r2SCAN+rVV10 gives the reaction O-H* + Ta(NtBu)(NMe2)3 → O-Ta(NtBu)(NMe2)2* + HNMe2 (Ta(NtBu)(NMe2)3 = (tert-butylimido)tris(dimethylamido)tantalum) at a full inhibitor layer of (dimethylamino)trimethylsilane (bound by SiMe3(NMe2) + H* → SiC3H9* + C2H7N; 2.8 per nm²), less one molecule per cell, on amorphous SiO2 film surface with an areal OH density of 4.1/nm² (1.45 nm² cell) (remark: includes a rearrangement of the surface; one patch of a glass that a learned potential made; the slab has a lower form) a QTAIM charge of the reacting O atom at the transition state of -1.53 e, a QTAIM charge of the reacting H atom at the transition state of 0.56 e, a QTAIM charge of the reacting Ta atom at the transition state of 2.48 e and a QTAIM charge of the reacting N atom at the transition state of -1.24 e.